1. amorphous In-Ga-Zn oxide (In:Ga:Zn = 1:3:6), Zn atom (bonded to 4 O; to 5 O without the defect; 3.80 Å from the defect) at an O vacancy with one H 2.4 Å away (charge -1; as H on metal; the missing O was bonded to 2 In, 1 Ga and 1 Zn; the metals nearest to the vacant site are In at 1.7 Å, Ga at 1.9 Å, Zn at 2.3 Å, In at 2.6 Å and Zn at 3.4 Å): r2SCAN meta-GGA (remark: not checked against measurements; a learned potential made the glass; it may ionize in a larger cell; metals trap two of the electrons, and in HSE06 such forms are almost never as stable as charge +1; without the cell's charged background, about 0.2 eV higher per unit of positive charge; with the core hole its sign may differ) initial-state zinc 1s core-electron binding energy minus its mean value in the film without defects -0.54 eV, ΔE_B(Zn 1s, initial state) with respect to the same site in the defect-free cell -0.13 eV
2. V_As–F pair near the Al2O3/In0.5Ga0.5As(001) heterointerface, cation-terminated substrate, 4.9 Å inside In0.5Ga0.5As from interface 1, the cation-terminated top In0.5Ga0.5As (001) surface capped by Al2O3: HSE06 hybrid DFT (remark: one site in one model) total spin magnetic moment (q = 0) 0.00 μ_B, nearest-neighbour distance of the F atom (F–Ga), q = 0 1.844 Å, IAO partial charge on F (charge state 0) -0.54 e
3. polar orthorhombic (Pca21) ZrO2 with uncompensated vacancies on 3.12% of the O sites, (111) film at 0% biaxial strain, Zr32O62 cell, lowest unconstrained path found for polarization reversal in 32 formula units: r2SCAN meta-GGA (remark: not checked against measurements; a path that begins at a vacancy wasn't tried) ferroelectric switching barrier 41.4 meV per formula unit
4. A-La2O3, lanthanum-site chromium, charge -1, spin 2, about C1 symmetry, nucleus: O with 1 Cr at 2.00 Å and 3 La at 2.34 to 2.49 Å, 2.0 Å from the atom with the most spin, mean of 2 alike: HSE06 hybrid DFT oxygen-17 hyperfine interaction tensor eigenvalue closest to zero -0.58 MHz, ¹⁷O HFC principal value A_ii (second largest in magnitude) 0.82 MHz, ¹⁷O A-tensor eigenvalue of largest magnitude 3.64 MHz, core-polarisation term of the isotropic ¹⁷O HFCC 0.35 MHz
5. amorphous In-Zn oxide (In:Zn = 1:2), O atom (bonded to 2 In and 2 Zn at 1.96 to 2.23 Å), defect-free, quenched sample 5: LAK on r²SCAN geometries (remark: such values missed their lab check; a learned potential made the glass) ¹⁷O quadrupolar coupling constant C_Q 2.69 MHz
6. C2H5 on Ru(0001) with 5.9 preadsorbed CH3 per nm², slab cell with a surface area of 1.02 nm²: rev-vdW-DF2 shortest C-Ru distance (adsorbate C, surface Ru) 2.16 Å, length of the longest C-H bond within the adsorbed species 1.14 Å, length of the C–C bond in the adsorbed state 1.52 Å
7. freestanding 2H-MoS2 (monolayer, 2% biaxial tensile strain) with one adsorbed Ni atom: rev-vdW-DF2 lowest-energy charge state for a mid-gap Fermi level 0.00 e
8. antipolar o-Hf0.5Zr0.5O2 (Pbca) with 3.12% Ba cation substitution compensated by 1.56% vacancies on the O sublattice, film constrained in plane to the (001) net of the polar phase, biaxially strained by 0%, own lowest-energy orientation, alloy modeled by one Zr16Hf15BaO63 SQS: r²SCAN+rVV10 average Bader charge of Ba 1.54 e, average Bader charge of Hf 2.73 e, average Bader charge of Zr 2.69 e, average Bader charge of O -1.35 e